Calculated properties

Calculations on V2MoAl in P4/mmm, tetragonal with r2SCAN meta-GGA yield a reflectance at 450 nm of 58 %, a reflectance at 550 nm of 58 %, a reflectance at 633 nm of 55 % and a reflectance at 650 nm of 55 %.

Calculations on HfAlB4 in P6/mmm with r2SCAN meta-GGA yield a reflectance at 450 nm of 40 %, a reflectance at 550 nm of 41 %, a reflectance at 633 nm of 46 % and a reflectance at 650 nm of 47 %.

With r2SCAN meta-GGA, we obtain for TiTaAlC in P-3m1, trigonal a reflectance at 450 nm of 44 %, a reflectance at 550 nm of 43 %, a reflectance at 633 nm of 49 % and a reflectance at 650 nm of 51 %.

Calculations on La3Ni2In3 in P-62m, hexagonal with r2SCAN meta-GGA yield a reflectance at 450 nm of 51 %, a reflectance at 550 nm of 55 %, a reflectance at 633 nm of 57 % and a reflectance at 650 nm of 58 %.

With r2SCAN+rVV10, we obtain for TaS3 in P21/m, monoclinic a reflectance at 450 nm of 31 %, a reflectance at 550 nm of 41 %, a reflectance at 633 nm of 43 % and a reflectance at 650 nm of 44 %.

Calculations on Y2NiCu3Ga4 in P-4m2, tetragonal with r2SCAN meta-GGA yield a reflectance at 450 nm of 47 %, a reflectance at 550 nm of 50 %, a reflectance at 633 nm of 64 % and a reflectance at 650 nm of 67 %.

Calculations on Ca2PdZn4Ge3 in P-4m2, tetragonal with r2SCAN meta-GGA yield a reflectance at 450 nm of 53 %, a reflectance at 550 nm of 49 %, a reflectance at 633 nm of 46 % and a reflectance at 650 nm of 45 %.

With r2SCAN meta-GGA, we obtain for Y3RhIn3Ge2 in P-62m, hexagonal a reflectance at 450 nm of 55 %, a reflectance at 550 nm of 48 %, a reflectance at 633 nm of 51 % and a reflectance at 650 nm of 50 %.

With r2SCAN meta-GGA, we obtain for Co2Al2Ge in P-3m1 a reflectance at 450 nm of 35 %, a reflectance at 550 nm of 40 %, a reflectance at 633 nm of 44 % and a reflectance at 650 nm of 43 %.

Calculations on Nb2Cr3Al in R-3m with r2SCAN meta-GGA yield a reflectance at 450 nm of 57 %, a reflectance at 550 nm of 61 %, a reflectance at 633 nm of 61 % and a reflectance at 650 nm of 61 %.

With r2SCAN meta-GGA, we obtain for FeNi2Al3 in P4/mmm, tetragonal a reflectance at 450 nm of 38 %, a reflectance at 550 nm of 52 %, a reflectance at 633 nm of 53 % and a reflectance at 650 nm of 53 %.

With r2SCAN meta-GGA, we obtain for Y3Ir2Zn9 in Immm, orthorhombic a reflectance at 450 nm of 49 %, a reflectance at 550 nm of 58 %, a reflectance at 633 nm of 65 % and a reflectance at 650 nm of 66 %.